DFT results

Within r²SCAN, IrSbS (Pca2_1) is found to have a rms displacement at 298 K (S, a) of 0.062 Å, a rms displacement at 298 K (S, b) of 0.061 Å and a rms displacement at 298 K (S, c) of 0.063 Å.
Within r²SCAN, Pt3In7 (Im-3m) is found to have a plasma energy of 4.7 eV, a root mean square Fermi speed of 0.92 ×10⁶ m/s, a states of both spins at Fermi level of 0.21 per eV per atom, an electron phonon coupling lambda of 0.25, a transport electron phonon coupling of 0.26 and a phonon energy below which half of the transport coupling lies of 9.9 meV.
Within r²SCAN, HfTiN2 (R-3m) is found to have a phonon energy below which half of the resistivity at 77 K lies of 18 meV.
GeAsSe (C2/m) (at 600 K) was studied in r²SCAN+rVV10, where its lattice thermal conductivity equals 3.4 W/(m K), its isotopically pure lattice thermal conductivity equals 3.4 W/(m K), its lattice thermal conductivity in 100 nm grains equals 2.7 W/(m K), its lattice thermal diffusivity equals 2.0 mm²/s, its isochoric heat capacity equals 1.64 MJ/(m³ K) and its heat capacity weighted anharmonic linewidth percent of frequency equals 1.9.
InAl2N3 (Cmc2_1) was studied in r²SCAN (remark: signs depend on the cell's orientation), where its electrons' part of the Pockels coefficient (r33) equals -0.20 pm/V, its electrons' part of the Pockels coefficient (r13) equals 0.12 pm/V, its electrons' part of the Pockels coefficient (r51) equals 0.11 pm/V, its electrons' part of the Pockels coefficient (r23) equals -0.34 pm/V and its electrons' part of the Pockels coefficient (r42) equals -0.32 pm/V.
CB electrons in BaYGe4N7 (P6_3mc) was studied in HSE06+SOC, where its highest power factor over relaxation time (300 K) equals 2.1 ×10¹⁰ W/(m K² s), its highest power factor over relaxation time (600 K) equals 5.9 ×10¹⁰ W/(m K² s) and its highest power factor over relaxation time (900 K) equals 11 ×10¹⁰ W/(m K² s).
Hole carriers in Ba2MgH6 (P-3m1) was studied in r²SCAN+SOC, where its Seebeck coefficient at 900 K (doping 1e+18 per cm³) equals 770 μV/K, its Seebeck coefficient at 900 K (doping 1e+19 per cm³) equals 571 μV/K, its Seebeck coefficient at 900 K (doping 1e+20 per cm³) equals 373 μV/K and its Seebeck coefficient at 900 K (doping 1e+21 per cm³) equals 177 μV/K.
KAuO2 (Pmmm) was studied in r²SCAN+SOC, where its undoped conductivity over relaxation time (a, 900 K) equals 0.0012 ×10¹⁸ per Ω m s, its undoped conductivity over relaxation time (b, 900 K) equals 0.00021 ×10¹⁸ per Ω m s and its undoped conductivity over relaxation time (c, 900 K) equals 0.00059 ×10¹⁸ per Ω m s.
Within r²SCAN, SrCu2O4 (I4_1/a) (T/K = 600) is found to have a median free path (heat carriers) of 31 nm, a median speed (heat carriers) of 3.0 km/s and a median lifetime (heat carriers) of 9.2 ps.
Within r²SCAN+SOC, hole carriers in Li3NbO4 (P2/c) is found to have a Seebeck coefficient at 300 K (doping 1e+18 per cm³) of 723 μV/K, a Seebeck coefficient at 300 K (doping 1e+19 per cm³) of 525 μV/K, a Seebeck coefficient at 300 K (doping 1e+20 per cm³) of 327 μV/K and a Seebeck coefficient at 300 K (doping 1e+21 per cm³) of 136 μV/K.
zinc-blende CuCl (F-43m) was studied in r²SCAN, where its largest shear thickness coupling k2 equals 21.2 %, its largest clamped film e31f equals 0.62 C/m² and its largest harvesting figure equals 5.9 GPa.
Within r²SCAN+rVV10, Ca4BiNTe (Cmcm) (T/K = 600) is found to have a frequency below which heat is carried in 100 nm grains (50%) of 48 cm-1 and a frequency below which heat is carried in 100 nm grains (90%) of 285 cm-1.